Calculated properties

* Na2Cr3Hf4Si3O24 in P1: r2SCAN meta-GGA static dielectric constant ε0 11.2
* ScNb3O6 in R-3c: r2SCANh static dielectric constant ε0 14.3
* TaVO5 in P4/n: r2SCAN+U+rVV10 static dielectric constant ε0 22.6
* Ca2SiO3(CN2) in P-62m: PBE0 static dielectric constant ε0 8.3